formula & space group & system & theory & result \\
\hline
Pb$_{4}$SnSe$_{5}$ & R$\bar{3}$m & Se-site As (site 2 of 3), substitution level 1/20 & DFT (PBEsol) & lattice parameter along the a axis 4.275 angstrom; lattice parameter c 52.62 angstrom; avg. dopant–NN distance (6 neighbors) 2.959 angstrom; ΔV/V (per-atom volumes) -0.731 % \\
ordered W$_{0.5}$Mo$_{0.5}$Te$_{2}$ & P2$_{1}$/m & - & PBE+D3(BJ) & lattice parameter along the a axis 6.297 angstrom; unit-cell parameter b 3.484 angstrom; lattice parameter c 13.41 angstrom; β (conventional cell) 93.51 ° \\